Simulation summary

## Hf$_{6}$ZnAs$_{2}$ (P$\bar{6}$2m)
r²SCAN results
orbital-resolved DOS at E$_{F}$ for Hf 5d (eV⁻¹ per Hf atom): 0.49
orbital-resolved DOS at E$_{F}$ for Zn 3d (eV⁻¹ per Zn atom): 0.024
orbital-resolved DOS at E$_{F}$ for As 4s (eV⁻¹ per As atom): 0.005
orbital-resolved DOS at E$_{F}$ for As 4p (eV⁻¹ per As atom): 0.053